Calculated properties

cubic Y₂O₃ [Ia-3], Fe-for-Y substitution, on the 8a site with 6 O neighbours at a mean 2.28 Å | HSE06 (remark: this method missed its lab check on levels) | E_ZPL (hole capture, initial charge -1) 3.30 eV | E_rel (h⁺ capture at q = -1) 1.24 eV | average phonon energy ⟨ħω⟩ for hole trapping at a defect of charge -1 56 meV | lower-bound Huang-Rhys factor for capture of a hole by the defect with charge -1 22.2 | classical hole capture barrier from the configuration coordinate diagram (initial charge -1) 0.86 eV | free-to-bound emission peak (radiative hole capture, initial q = -1) 2.06 eV
titanium silicide (Ti₅Si₃) [P6₃/mcm], N interstitial, most stable site, N next to 6 Ti | r2SCAN (remark: rough, from a coarse k-mesh) | Ω_rel -1.8 Å3
Pca2_1 HfO₂ (011) slab in vacuum (4 cation layers), polar axis c, 1×2 cell, with 1 × (O²⁻ added on the positive face and O²⁻ taken off on the negative face) per 74 Å² cell, faces named by its polarization as cut | LDA on r²SCAN+rVV10 geometries (remark: not checked against measurements; the film left that phase as it relaxed, and what it became depends on the search; the bare film is only metastable) | energy change relative to the bare film per pair of surface charges added (negative = favorable) -3.031 eV
P21/c Hf₀.₅Zr₀.₅O₂ co-doped with 3.12% Sc on the cation sublattice and 1.56% H on the anion sublattice, stress-free, one quasi-random Zr16Hf15ScO63H cell | LDA | mean strain-clamped static permittivity, electronic plus ionic 18.2 | ε_min^S (static, smallest principal value) 15.0 | ε2^S (static, ε1^S ≤ ε2^S ≤ ε3^S, principal values) 19.0 | ε_max^S (static, largest principal value) 20.7